First-principles data

Crystal  Space group  Case  Method  Calculated band-gap energy [eV]  measured
CaCuO2  Cmmm  -  rev-vdW-DF2  0.00  CaCuO2 (P4/mmm): band gap 1.5 eV
Mg2PdAu8  C2/m  (110) surface, 7.8 Å film  HSE06  0.00  -